{"formula": "Mg2TiGeO6", "sg": "R3", "case": "Si substituting for Ti, 1 in 4", "xc": "GGA-PBEsol", "energy of substitution [eV]": 1.05}
{"formula": "Cr", "sg": "Im-3m", "case": "vanadium on a lattice site, dopant: V, 12.5%", "xc": "optB86b-vdW", "remark": "doubtful", "DOS within ~0.4 eV of E_F [states/eV per atom]": 0.659}
{"formula": "rutile-type SiO2", "case": "(001) facet, 12.1 Å thick layer", "xc": "PBEsol+D3", "remark": "doubtful: it includes the strain energy of another functional's geometry", "specific surface energy [J/m^2]": 3.28, "experiment": "SiO2 (amorphous): mean surface energy 0.26 J/m² (296 K, total surface energy, anhydrous, heat of solution)"}
{"formula": "ZnN2O6", "sg": "Pa-3", "case": "In substituting for Zn, 1 in 4", "xc": "GGA-PBE", "total magnetic moment per cell [μB]": 1, "largest on-site spin moment [μB]": 0.086}
{"formula": "Sn3GeSi2N8", "sg": "Pm", "case": "neutral N vacancy (site 6 of 8), 28-atom cell", "xc": "GGA-PBE", "remark": "doubtful", "total magnetic moment per cell [μB]": 0.058, "largest on-site spin moment [μB]": 0.014}
{"formula": "MnB2", "sg": "P6/mmm", "case": "neutral interstitial N, periodic cell with 24 atoms", "xc": "WC", "DOS within ~0.4 eV of E_F [states/eV per atom]": 0.438, "spin polarization P close to the Fermi level [%]": -7.25, "total magnetic moment per cell [μB]": 0.752, "largest on-site spin moment [μB]": 1.935}
{"formula": "AlN", "sg": "F-43m", "xc": "RPBE", "formation energy per atom [eV/atom]": -1.16, "experiment": "AlN (wurtzite, P63mc): formation enthalpy -318.4 kJ/mol (300 K)"}
{"formula": "SnGe7", "sg": "P3m1", "case": "In at the Sn position, 1-in-4 replacement", "xc": "GGA-PBEsol", "cell length a [Å]": 4.083, "length of lattice vector c [Å]": 13.46, "average distance from the dopant site to its 4 nearest neighbors [Å]": 2.580, "relative change in volume per atom [%]": -0.269}
{"formula": "δ-WN", "sg": "P-6m2", "case": "(11-20) surface, 7.2 Å film", "xc": "r²SCAN", "DOS within ~0.2 eV of E_F [states/eV per atom]": 0.517}
{"formula": "Cd6Te3S2Se", "sg": "Cm", "xc": "PET-OMat-S (machine-learned potential)", "Hill shear modulus [GPa]": 14.21, "aggregate Young's modulus Y (VRH) [GPa]": 38.22, "maximum zone-centre phonon frequency ω_max of the modelled cell [1/cm]": 251.5, "ΔH_mix relative to Cd6S5Se (Cm) and Cd6Te5Se (Cm) [meV per atom]": 17.16}
{"formula": "Ga2NAs", "sg": "R3m", "case": "(11-20) facet, 7.1 Å thick layer", "xc": "PBE+D3", "ionisation energy [eV]": 4.88}
{"formula": "VReSi4", "sg": "C2/m", "case": "(100) facet, 3.9 Å thick layer", "xc": "LDA", "DOS within ~0.2 eV of E_F [states/eV per atom]": 1.416}